r²SCAN+SOC gives triclinic NbS2ICl (P-1, #2) a VB spin splitting of 0.00 meV, a spin-splitting parameter α of the valence band of 0.00 eV Å, a conduction-band spin splitting of 0.00 meV and a coefficient α of the linear-in-k spin splitting in the conduction band of 0.00 eV Å.
r²SCAN+SOC gives tetragonal RbTlPbF4 (I4mm, #107) a VB spin splitting of 13 meV, a spin-splitting parameter α of the valence band of 0.19 eV Å and a conduction-band spin splitting of 56 meV.
r²SCAN+SOC gives rhombohedral YAgSe2 (R-3m, #166) a VB spin splitting of 0.00 meV, a spin-splitting parameter α of the valence band of 0.00 eV Å, a conduction-band spin splitting of 0.00 meV and a coefficient α of the linear-in-k spin splitting in the conduction band of 0.00 eV Å.
r²SCAN+SOC predicts that monoclinic (HBr)(HI) (Cm, #8) has a VB spin splitting of 0.00 meV, a spin-splitting parameter α of the valence band of 0.08 eV Å, a conduction-band spin splitting of 5 meV and a coefficient α of the linear-in-k spin splitting in the conduction band of 0.16 eV Å.
r²SCAN+SOC predicts that orthorhombic Ca2Ge (Pnma, #62) has a VB spin splitting of 0.00 meV, a spin-splitting parameter α of the valence band of 0.00 eV Å, a conduction-band spin splitting of 0.00 meV and a coefficient α of the linear-in-k spin splitting in the conduction band of 0.00 eV Å.
r²SCAN+SOC predicts that monoclinic Ba2Sn(OH)8 (P21/c, #14) has a VB spin splitting of 0.00 meV, a spin-splitting parameter α of the valence band of 0.00 eV Å, a conduction-band spin splitting of 0.00 meV and a coefficient α of the linear-in-k spin splitting in the conduction band of 0.00 eV Å.
r²SCAN+SOC gives C9H10ClCuNO3P (P-1) a VB spin splitting of 0.00 meV, a spin-splitting parameter α of the valence band of 0.00 eV Å, a conduction-band spin splitting of 0.00 meV and a coefficient α of the linear-in-k spin splitting in the conduction band of 0.00 eV Å.
r²SCAN+SOC gives H3S2 (P1) a VB spin splitting of 23 meV and a conduction-band spin splitting of 0.00 meV.
r²SCAN+SOC predicts that tetragonal Cs2TlCd2Cl7 (I4/mmm, #139) has a VB spin splitting of 0.00 meV, a spin-splitting parameter α of the valence band of 0.00 eV Å, a conduction-band spin splitting of 0.00 meV and a coefficient α of the linear-in-k spin splitting in the conduction band of 0.00 eV Å.
r²SCAN+SOC gives tetragonal LaOSe (I4/mmm, #139) a VB spin splitting of 0.00 meV, a spin-splitting parameter α of the valence band of 0.00 eV Å, a conduction-band spin splitting of 0.00 meV and a coefficient α of the linear-in-k spin splitting in the conduction band of 0.00 eV Å.
r²SCAN+SOC predicts that YSe3 (C2) has a VB spin splitting of 64 meV, a conduction-band spin splitting of 0.00 meV and a coefficient α of the linear-in-k spin splitting in the conduction band of 0.08 eV Å.
r²SCAN+SOC gives monoclinic ScSbS3 (P21/m, #11) a VB spin splitting of 0.00 meV, a spin-splitting parameter α of the valence band of 0.00 eV Å, a conduction-band spin splitting of 0.00 meV and a coefficient α of the linear-in-k spin splitting in the conduction band of 0.00 eV Å.